First-principles data

ωB97X-D3(BJ) run on gas-phase proton-transfer reaction BBr3 + CH3CH2OH → BBr2OCH2CH3 + HBr finished: newly formed B–O bond distance in product 1 = 1.33 Å, Mayer bond index for the B-O bond formed in the first product = 1.54, q_B (Hirshfeld, product 1) = 0.17 e, H–Br internuclear separation for the new bond in the second-listed product = 1.42 Å, MBO(H–Br) for the new bond in the second product = 0.99